DFT results

Compound	Space group	Case	Method	Remark	Result
BaAu2InSn	-	(100)-oriented film, approximately 9 Å thick, with Pd on the outermost Au sites	PBEsol	doubtful	DOS within ~0.2 eV of EF 0.739 states/eV per atom
Ti2CoCu	P4mm	-	PBEsol	-	DOS within ~0.2 eV of EF 1.052 states/eV per atom; mean magnitude of the group velocity on the Fermi surface 2.056 10⁵ m/s; spin polarisation in the vicinity of the Fermi level -23.57 %; polycrystalline shear modulus in the Voigt-Reuss-Hill approximation 56.51 GPa; Young's modulus (Voigt–Reuss–Hill average) 150.8 GPa; elastic modulus C11 192.4 GPa
Ta6WMo	I4/mmm	-	SOGGA	-	DOS within ~0.2 eV of EF 1.100 states/eV per atom
Al2AsSb	R-3m	(010) surface, 5.7 Å film	HSE06	-	DOS within ~0.2 eV of EF 0.576 states/eV per atom
CrIr2	Cmcm	(001) surface, 10.6 Å film	HSE06	-	DOS within ~0.2 eV of EF 0.780 states/eV per atom
ZrCoGe	P4/nmm	-	PBEsol	-	DOS within ~0.2 eV of EF 0.876 states/eV per atom
TaW5Mo6	Immm	(001) face, 13.4 Å slab	r²SCAN	-	DOS within ~0.2 eV of EF 0.578 states/eV per atom
YbCu2Si2	-	(100) film, about 8 Å thick	PBEsol	doubtful	DOS within ~0.2 eV of EF 1.193 states/eV per atom
BaPdCuSi	R3m	-	BLYP	-	DOS within ~0.2 eV of EF 0.436 states/eV per atom; mean magnitude of the group velocity on the Fermi surface 6.068 10⁵ m/s
ZrCoSi3	Cmmm	-	PBEsol+SOC	-	DOS within ~0.2 eV of EF 0.315 states/eV per atom
USi2	I4_1/amd	(100) face, 5.8 Å slab	PBEsol	-	DOS within ~0.2 eV of EF 2.408 states/eV per atom
Zr2Ti2C3N	R-3m	(11-20) surface, 6.3 Å film	PBEsol	-	DOS within ~0.2 eV of EF 0.455 states/eV per atom